Calculated properties

| compound | symmetry | theory | remark | energy of formation [eV per atom] | measured |
|---|---|---|---|---|---|
| CuPt2CoAl4 | Cmmm | DFT (PBEsol) | - | -0.69 | - |
| Mg6GeO8 | Fm-3m | BLYP | doubtful: it includes the strain energy of another functional's geometry | -2.69 | - |
| 1T-SnSe2 | P-3m1 | DFT-LDA | doubtful: it includes the strain energy of another functional's geometry | -0.33 | formation enthalpy = -121.34 kJ/mol |
| Pt9AlSn2 | P4/mmm | N12 | - | -0.55 | - |
| IrSn8 | P-62m | r2SCAN meta-GGA | - | 0.05 | - |
| BaPdS3 | P6_3/mmc | MACE-MPA-0 (machine-learned potential) | - | -0.90 | - |
| NbRu5CoAl5 | I-4m2 | r2SCAN meta-GGA | - | -0.70 | - |
| lanthanum lutetium oxide | P3m1 | revTPSS | doubtful: it includes the strain energy of another functional's geometry | -3.48 | - |